Within LAK on r2SCAN geometries, GaSb (F-43m) with Se on 6.25% of the Sb sites (1.1×10²¹ cm⁻³) (periodic array of neutral dopants, at the undoped r2SCAN+rVV10 lattice, no spin-orbit coupling) (remark: not checked against measurements) is found to have a rigid-band Fermi level above the CBM of the pristine host at the same electron density of 0.571 eV and a DOS at the Fermi level in the rigid-band approximation (undoped host, same electron density) of 6.7e+21 per eV per cm³.
oxygen-doped c-BN (F-43m) (O on 6.25% of N sites, 5.3×10²¹ O atoms per cm³) (neutral dopants on a regular lattice, r2SCAN cell of the dopant-free crystal, SOC off) was studied in LAK on r2SCAN geometries (remark: not checked against measurements), where its rigid-band Fermi level above the CBM of the pristine host at the same electron density equals 1.097 eV and its DOS at the Fermi level in the rigid-band approximation (undoped host, same electron density) equals 8.2e+21 per eV per cm³.
GaSb (F-43m) with Si on 6.25% of the Ga sites (1.1×10²¹ cm⁻³) (periodic array of neutral dopants, at the undoped r2SCAN+rVV10 lattice, no spin-orbit coupling) was studied in HSE06 on r2SCAN geometries (remark: not checked against measurements), where its rigid-band Fermi level above the CBM of the pristine host at the same electron density equals 0.633 eV and its DOS at the Fermi level in the rigid-band approximation (undoped host, same electron density) equals 6.3e+21 per eV per cm³.
Within TASK on r2SCAN geometries, cubic SrTiO3 (Pm-3m) with Cl on 4.17% of the O sites (2.1×10²¹ cm⁻³) (periodic array of neutral dopants, at the undoped r2SCAN lattice, no spin-orbit coupling) (remark: not checked against measurements; forms that distort the whole host were lower; the Fermi level is uncertain) is found to have a Fermi energy E_F above the conduction-band minimum (CBM) of 0.177 eV.
Within LAK on r2SCAN geometries, sulfur-doped c-BN (F-43m) (S on 3.12% of N sites, 2.7×10²¹ S atoms per cm³) (neutral dopants on a regular lattice, r2SCAN cell of the dopant-free crystal, SOC off) (remark: not checked against measurements) is found to have an E_F − E_C (undoped host with the same number of electrons in jellium) of 0.725 eV.
Within r2SCAN, α-Ga2O3 (R-3c) doped with Sn on 6.25% of the Ga sites (2.6×10²¹ cm⁻³) (neutral dopants on a regular lattice, r2SCAN cell of the dopant-free crystal, SOC off) (remark: not checked against measurements) is found to have an E_F − E_C (undoped host with the same number of electrons in jellium) of 1.813 eV.
Within HSE06 on r2SCAN geometries, Si3Ge (P-4m2) with a substitutional Sb concentration of 3.8×10²⁰/cm³ (1.04% of Si lattice sites) (chemically ordered alloy, supercell of neutral dopants, mm2 dopant site with 2 Si and 2 Ge nearest neighbors, lattice constants from undoped r2SCAN, SOC not included) (remark: not checked against measurements; another form is close in energy, and other methods may prefer it) is found to have a rigid-band Fermi level above the CBM of the pristine host at the same electron density of 0.297 eV and a DOS at the Fermi level in the rigid-band approximation (undoped host, same electron density) of 3e+21 per eV per cm³.
anatase-phase TiO2 (space group I41/amd) with 3.12% of the Ti atoms replaced by Sb (9.1×10²⁰ cm⁻³) (neutral dopants on a regular lattice, r2SCAN cell of the dopant-free crystal, SOC off) was studied in LAK on r2SCAN geometries (remark: not checked against measurements), where its rigid-band Fermi level above the CBM of the pristine host at the same electron density equals 0.308 eV and its DOS at the Fermi level in the rigid-band approximation (undoped host, same electron density) equals 5.4e+21 per eV per cm³.